DFT results

MnSr2O3F (P4/nmm, #129), (100) slab, film thickness 5.7 Å by HSE12s (remark: not the ground state) → ionization potential 3.8 eV
SrAgBiSe3 (P21/m), (010) surface, 6.3 Å film by HLE17 → ionization potential 5.9 eV
YbBr2 (Pbcn, #60), (010) slab, film thickness 8.1 Å by DFT-PBEsol → ionization potential 3.5 eV
In2S3 (Cm, #8), free-standing 2D crystal, layer count 2 by rVV10 (remark: doubtful) → ionization potential 6.6 eV
ordered Hf0.2Zr0.8Se2 (C2/m, #12), free-standing 2D crystal, layer count 2 by r2SCAN+D3(BJ) → ionization potential 5.9 eV
Rb2NiSb2, (100) film, about 7 Å thick (on the ordered crystal's own axes), with As for the outermost Sb by HLE16 → ionization potential 2.4 eV
PdRb2P2 (Cmcm, #63), (100) slab, film thickness 13.0 Å by vdW-DF-C09 → ionization potential 2.0 eV
BeSiSb2 (I-42d, #122), (110) slab, film thickness 10.2 Å by DFT (r2SCAN) → ionization potential 4.9 eV
MgCN2 (R-3m, #166), (11-20) slab, film thickness 9.8 Å by DFT (LDA) → ionization potential 5.8 eV
AlGa3BAs5 (Cm, #8), (010) slab, film thickness 7.7 Å by WC → ionization potential 5.1 eV
SnPb3Se3Te (P4mm, #99), (110) slab, film thickness 6.3 Å by HISS → ionization potential 4.3 eV
CuPt-ordered InGaSb2 (R3m), (11-20) surface, 4.5 Å film by DFT (LDA) → ionization potential 5.0 eV
MgAg2GeSe4 (I-4), (100) surface, 5.9 Å film by HISS → ionization potential 6.4 eV
SbSeCl (C2/m), sheet, 4 layers by PBEsol+D3(BJ) → ionization potential 6.0 eV
ordered In0.2Al0.8P0.4As0.6 (Imm2, #44), (100) slab, film thickness 4.0 Å by DFT-PBEsol → ionization potential 5.2 eV
Ga3Al2NP4 (Cm), (010) surface, 5.6 Å film by HISS → ionization potential 6.3 eV